{"compound": "chalcopyrite CdSiAs2", "space_group": "No. 122", "system": "Be_Cd center, 1 in 8", "method": "rSCAN", "theoretical widest gap near the Fermi level [eV]": 1.236, "theoretical gap between filled and empty levels [eV]": 1.236, "lab value": "undoped CdSiAs2 (I-42d): band gap = 1.6 eV"}
{"compound": "(110)-oriented Pb2Sn2SSe3 surface", "space_group": "No. 99", "system": "9.0 Å film", "method": "sX-LDA", "theoretical smallest direct gap [eV]": 0.694}